Simulation summary

## orthorhombic Ti-Cr-Mn compound Ti6CrMn5 in Cmmm, No. 65
PBEsol results
E_form: -0.2 eV atom⁻¹

## trigonal magnesium tin zinc selenide (MgSnZnSe3) in P3m1, No. 156
PBEsol results
E_form: -0.7 eV atom⁻¹

## tetragonal Gd-Ni-Pb compound GdNiPb2 in P4/nmm, No. 129
PBEsol results
E_form: -0.3 eV atom⁻¹

## Ru2ZnGa in I4/mmm
PBEsol results
E_form: 0.0 eV atom⁻¹

## trigonal zirconium tin platinum selenide (ZrSnPtSe6) in P3m1, No. 156
LDA results
E_form: -0.7 eV atom⁻¹

## cubic W-Pt compound WPt7 in Fm-3m, No. 225
PBEsol results
E_form: -0.1 eV atom⁻¹

## rhombohedral magnesium cadmium oxide (Mg3CdO4) in R-3m, No. 166
vdW-DF results
remark: doubtful: it includes the strain energy of another functional's geometry
E_form: -2.4 eV atom⁻¹

## tetragonal Mg-Ga compound MgGa2 in I4/mmm, No. 139
r²SCAN results
E_form: 0.0 eV atom⁻¹
experiment: MgGa2 (phase not stated): formation enthalpy -27.72 kJ/mol (derived from measured fusion and liquid mixing enthalpies, fusion and mixing calorimetry)